First-principles data

r2SCAN meta-GGA predicts that Al4Ir4Ca3 (I-43m) has a ΔH_f of -0.73 eV/atom.
r2SCAN+rVV10 predicts that CoTaSi (P-62m) has a magnetic moment per atom of 0.21 μB per atom.
HSE06 hybrid DFT gives KIO2F2 (P-421m) a calculated band gap of 5.79 eV.
r2SCAN meta-GGA gives SrGeN (P4/nmm) a density of 5.19 g cm⁻³, an energy relative to the most stable decomposition products of 56 meV/atom, an atomisation energy per atom of 4.17 eV/atom and an electronic DOS g(E_F) of 0.20 per eV per atom.
DFT (PBE) gives Ga2NiCa3Ge3 (P-62m) a ΔH_f of -0.43 eV/atom.
HSE06 with spin-orbit coupling gives TiZrPb2O6 (I4mm) a minimum direct gap minus fundamental gap from HSE06 with spin-orbit coupling of 0.55 eV and a HSE06 band gap reduction due to spin-orbit coupling of 0.28 eV.
r2SCAN+rVV10 predicts that CdLi2Br4 (Pmn21) has a V/N of 28.0 Å3/atom.
rev-vdW-DF2 predicts that MoNbIn4S4 (Pm) has a magnetic moment per atom of 0.00 μB per atom.
r2SCAN+rVV10 predicts that In3AsSe3 (Pmm2) has a V/N of 29.2 Å3/atom.
r2SCAN+D4 gives thorutite (Ti2ThO6) a ΔH_f of -3.66 eV/atom. In the lab, Ti2ThO6 (C2/m) shows a formation enthalpy of -3095 kJ/mol (brannerite, drop solution calorimetry).
linear response in PBEsol gives BeRu2Si (Fm-3m) an electron-phonon coupling strength of 0.42.
an independent-particle absorption spectrum (r2SCAN, shifted to HSE06's gap) gives ZnCuBa3Sb3 (R3) (remark: by direct transitions alone, 0.49 eV above the indirect gap) a photon energy at which the absorption coefficient reaches 1 μm⁻¹ of 1.21 eV.